Computed values

1. Lu2AsBi (R-3m), +1.2% biaxial strain in the (0001) plane: r2SCAN density of states within about 0.2 eV of the Fermi energy 0.129 states/eV per atom, elastic strain energy 2.985 meV/atom, mean in-plane stress σ∥ (positive = tensile) 1.506 GPa